the 180° domain wall on (010) in polar orthorhombic (Pca21) ZrO2, with the tetragonal pattern reversed and the polar layers in register, which is locally Pbca, strained across the polar axis by -3% along a and 0% along b / LDA on r2SCAN+rVV10 geometries (remark: not checked against measurements) / EDW: -36 mJ/m² / areal energy barrier for the whole domain wall to move by one step, oxygen not leaving its cation tetrahedron: 275.4 mJ/m²
the 180° domain wall on (100) in polar orthorhombic (Pca21) HfO2, with the tetragonal pattern kept and the polar layers in register, at -2% biaxial strain across the polar axis / LDA on r2SCAN+rVV10 geometries (remark: not checked against measurements) / EDW: 300.7 mJ/m² / areal energy barrier for the whole domain wall to move by one step, oxygen not leaving its cation tetrahedron: 88.6 mJ/m²
180° domain wall on the (11-20) plane in wurtzite AlN, armchair polarity-inversion boundary at +3% biaxial strain across the c axis / LDA on r2SCAN+rVV10 geometries (remark: not checked against measurements) / EDW: 259.8 mJ/m² / energy barrier for domain-wall motion by one step, per unit area: 206.2 mJ/m²
180° domain wall of (010) orientation in Hf0.5Zr0.5O2 in its polar orthorhombic Pca2_1 structure, with the tetragonal pattern kept and the polar layers shifted by half a cell, cations ordered in planes that alternate along c, at -2% biaxial strain across the polar axis / PBEsol (remark: not checked against measurements) / EDW: 352.1 mJ/m² / areal energy barrier for the whole domain wall to move by one step, oxygen not leaving its cation tetrahedron: 71.0 mJ/m² / change in polarization across the wall, with oxygen staying in its cation tetrahedron: 121.3 μC/cm2
180° domain wall on the (11-20) plane in wurtzite ZnO, armchair polarity-inversion boundary at +3% biaxial strain across the c axis / HSE06 on r2SCAN+rVV10 geometries (remark: not checked against measurements) / EDW: 138.2 mJ/m² / energy barrier for domain-wall motion by one step, per unit area: 87.0 mJ/m²
180° domain wall on the (10-10) plane in wurtzite BN, zigzag IDB* between domains of opposite polarity / LDA on r2SCAN+rVV10 geometries (remark: not checked against measurements) / EDW: 874.9 mJ/m²
180° domain wall on the (21-30) plane in wurtzite MgSe, IDB* structure, kink-kink separation 2.5 cells, kink-mediated wall motion using the existing kinks, ε_biax = +3% (⊥ polar axis) / r2SCAN+rVV10 (remark: not checked against measurements) / EDW: 69.6 mJ/m² / energy barrier for domain-wall motion by one step, per unit area: 44.0 mJ/m² / lattice depinning field of the domain wall moving as a whole, 0 K: 14 MV/cm / polarization change across the domain wall: 89.6 μC/cm2
the 180° domain wall on (10-10) in wurtzite GaN, the zigzag inversion boundary IDB*, at +5% biaxial strain across the polar axis / HSE06 on r2SCAN+rVV10 geometries (remark: not checked against measurements) / EDW: 231 mJ/m² / energy barrier for domain-wall motion by one step, per unit area: 393.3 mJ/m²
180° domain wall on the (10-10) plane in wurtzite CuBr, zigzag polarity-inversion boundary (IDB*), -3% strain along both axes perpendicular to the polar axis / PBEsol (remark: not checked against measurements; sensitive to the k-mesh; a lower form on the path isn't counted) / EDW: -106.4 mJ/m²